Calculated properties

a germanium dangling bond back-bonded to three oxygen atoms near the interface of GeO$_2$ with Ge(001) (3.7 Å into the amorphous GeO2 from interface 2, total charge 0, reaction: Ge• + HF → Ge-F + H) was studied in LC-ωPBE (remark: one path at one site in one model; not checked against measurements), where its ΔE = E$_{final}$ − E$_{initial}$ equals 1.04 eV.